First-principles data

When rhombohedral HgCd$_{4}$Se$_{5}$ [R3m] (under an applied pressure of 4 GPa) is calculated with MACE-MPA-0+D3(BJ) (machine-learned potential), the volume per atom is 27 Å³ per atom.
We ran GW (G₀W₀@r2SCAN) on rhombohedral Y$_{4}$Ca$_{2}$SO$_{7}$ [R3m] and found that its calculated smallest direct gap is 5.503 eV.
We ran PET-MAD-S 1.6 (machine-learned potential) on tetragonal CuNaFrPo$_{2}$ [I$\bar{4}$m2] (remark: doubtful: it relaxed to a cell whose proportions differ from the given one's by over 8%) and found that its modulus of rigidity (Hill average) is 6.03 GPa, its E$_{VRH}$ is 16.64 GPa, its elastic stiffness coefficient c$_{11}$ is 34.05 GPa, its elastic stiffness coefficient c$_{12}$ is 16.80 GPa, its elastic stiffness coefficient c$_{13}$ is 20.30 GPa and its elastic stiffness coefficient c$_{33}$ is 24.50 GPa.
When hexagonal Nb$_{2}$TaN$_{3}$ [P$\bar{6}$2c] is calculated with r2SCAN meta-GGA, the crystal density is 9.912 g/cc, the average nearest-neighbor distance is 2.089 angstrom, the cell parameter a is 5.218 angstrom, the c is 5.808 angstrom, the mean Ta–neighbor distance (3 nearest neighbors) is 2.166 angstrom and the mean Nb–neighbor distance (3 nearest neighbors) is 2.108 angstrom.